formula & space group & system & theory & remark & result \\
\hline
baddeleyite-type HfO$_{2}$ & - & Pd-on-Hf substitution (PdHf), net magnetization 1 μB (q = +1), 0 μB (q = 0) & DD-r2SCAN + one-dimensional multiphonon theory with HSE06 coupling & the host also self-traps holes; such values missed their lab check badly, and real capture can be far faster & direct multiphonon capture cross-section at 300 K (hole capture at charge 0) 1.1e-14 cm² \\
gas-phase reaction TeHEt → Te + C2H6 & - & - & transition-state theory on r2SCAN-D4//PBE0-D3(BJ) & not checked against measurements; the products need a change of spin & log10 of the high-pressure rate constant in s⁻¹ (200 °C) -4.2; log10 of the high-pressure rate constant in s⁻¹ (300 °C) -1.2; log10 of the high-pressure rate constant in s⁻¹ (400 °C) 1.0 \\
rutile F$_{2}$Mg & - & S-on-F substitution (SF) & G₀W₀@r2SCAN + r2SCAN relaxation energies & an unsure finite-size correction; the host's gap may be too narrow; not converged with the cell's size; not checked against measurements & transition level above valence band (+3/+2) 4.17 eV \\
ionizing electron collision that splits a free PdI molecule to give I + Pd⁺ + 2e & - & - & ωB97M-V//ωB97X-D3(BJ) & not checked against measurements; includes a large, rough spin-orbit shift & thermochemical threshold energy at 0 K 10.17 eV \\
gas-phase reaction HfCl3(NMe2) → HfHCl3 + MeN=CH2 & - & - & PBE0-D3(BJ) & not checked against measurements & reaction enthalpy at 298 K 239.1 kJ/mol; reaction entropy at 298 K and 1 bar 161 J/(mol K) \\
monoclinic ZrO2 & P21/c & Ir on Zr's site & r2SCAN with HSE06 band edges & such peaks were too low in GaN & emission peak if radiative (hole capture at charge -1) 1.87 eV \\
4H-CSi & - & Be-on-Si substitution (BeSi), 4H, hex. Si site, net charge -2, 1E+20 defects/cc, excl. free-carrier scattering, orientation avg. & HSE06 (partly with r2SCAN force constants) + T-matrix and Boltzmann transport & the same calculation in r2SCAN missed its lab check on dopants that give free carriers; the defect's scattering is probably a little low; the change in the bonds probably reaches beyond the atoms calculated & lattice thermal conductivity at 200 K 705 W/(m K); lattice thermal conductivity at 400 K 245 W/(m K); lattice thermal conductivity at 600 K 150 W/(m K) \\
amorphous InGaZnO$_{4}$ (a-InGaZnO$_{4}$) & - & O atom (neighbours Zn at 1.89 Å (which has 4 O), Zn at 1.90 Å (4 O), In at 2.08 Å (5 O); 3.85 Å from the defect) at an O vacancy holding one H (charge -1; as H on metal; the missing O was bonded to 3 In and 1 Ga; nearest metals Ga at 2.0 Å, Ga at 2.2 Å, In at 2.3 Å, In at 2.3 Å and In at 2.9 Å) & LAK on r2SCAN geometries & such values missed their lab check; a learned potential made the glass; metals trap two of the electrons, and in HSE06 such forms are almost never as stable as charge +1; includes a lasting rearrangement of the glass & quadrupole coupling C_Q of ¹⁷O 5.28 MHz; field-gradient asymmetry η 0.39 \\
wurtzite-type Ga$_{0.75}$Sc$_{0.25}$N with boron substituted on 16.7% of the cation sites & - & fully relaxed, one Ga$_{28}$Sc$_{12}$B$_{8}$N$_{48}$ SQS, uniform switching through the layered hexagonal (P6_3/mmc) structure & DFT (r2SCAN) & - & spontaneous polarization (half the charge switched along c) 123.2 μC/cm² \\
Ru at the Σ9 (221)[1-10] symmetric tilt grain boundary in fcc Cu & - & one solute atom per 0.77 nm² & DFT-PBEsol & the same calculation in r2SCAN missed its lab check & segregation energy from a substitutional site in bulk Cu (negative if bound) (most stable site) 0.01 eV \\
(11-20)-oriented 180° domain wall in Al$_{0.667}$Yb$_{0.333}$N with the wurtzite structure & - & armchair inversion domain boundary, single random configuration of 240 sites & r2SCAN+rVV10 & not checked against measurements & wall energy 229 mJ/m² \\
Al$_{7}$BN$_{8}$ & Cm, No. 8 & P in an interstitial position (P$_{i}$), alloy with an ordered atomic arrangement & r2SCAN with HSE06 band edges & a lower state may be missing; a further charge may be stable & highest stable charge 3 e; lowest stable charge -3 e \\
dried amorphous SiO2, with strained, exposed Si and 1.4 free OH per nm² & - & surface O atom (bonded to Si, and to Zr of the adsorbate; 0.6 Å below the adsorbate-free surface's top heavy atom) beside reacted Zr(NEtMe)4 (split into C9H24N3Zr (on O and Si) and C3H8N (on Si)), coverage 0.69 per nm² & HSE06 ΔSCF on r2SCAN+rVV10 geometries & its lab check passed, but had no case like this; one small patch, and a learned potential made the glass; the surface is metastable, as it has a lower form; other products may be lower & core-level O 1s binding energy (from the vacuum level of the adsorbate-free surface, calibrated to one measured line) 535.90 eV; core-level O 1s binding-energy shift (relative to the substrate's own line) -2.26 eV \\
Ru in place of one Si atom 3.0 Å below the Co/Si-terminated CoSi(100) surface & - & - & r2SCAN+rVV10 on rescaled rev-vdW-DF2 geometries & the same calculation in rev-vdW-DF2 missed its lab check on pure metals; the slab may have a lower magnetic state; the clean slab may be magnetic & substitution energy (Ru taken from solid Ru, Si returned to solid Si) 2.90 eV \\
polar orthorhombic ZrO$_{2}$ with Sn substituting for 25% of the cations & - & stress-free, single Zr$_{24}$Sn$_{8}$O$_{64}$ special quasirandom structure, collective polarization reversal through the Pbcm intermediate with oxygen crossing the cation planes & DFT-PBEsol & not checked against measurements & switching barrier 140.8 meV per formula unit; energy of the reversed state relative to the start, with the dopants left in place 1.7 meV per formula unit; spontaneous polarization (half the charge switched along c) 77.6 μC/cm² \\
rutile TiO$_{2}$ with 2 Ti replaced by Nd and 1 oxygen vacancy in a supercell of 16 formula units & - & lowest-energy config. found, stress = 0, SG P1, ideal rutile axes, a ≤ b & DFT-PBEsol & not checked against measurements; the rutile cell is partly reconstructed; the rutile cell can't hold a distortion that may lower it; undoped rutile TiO2 comes out much too soft; includes local shifts around the defects & mean polar displacement of Ti along a 0.057 Å; mean polar displacement of Ti along b 0.052 Å; mean polar displacement of Ti along c 0.030 Å \\